Calculated properties

Within r2SCAN+rVV10, the band of the bend of OH bonded to Si (mixed with the antisymmetric Si-O stretch of OH bonded to Si; the 3rd highest in wavenumber of 3 such; one mode per cell) at the reacting site before the step O-H* + (O)2Hf(C5H5)(NMe2)* → (O)3Hf(C5H5)* + HNMe2 (earlier: HfCp(NMe2)3 binds at O-H and loses NMe2 as HNMe2, then the grafted group loses NMe2 as HNMe2 to another O-H) on a-SiO2 surface at a coverage of 4.1 OH/nm² (cell covering 1.5 square nanometres) (remark: one small patch, and a learned potential made the glass) is found to have a contrib. of named motion to band of 58 %.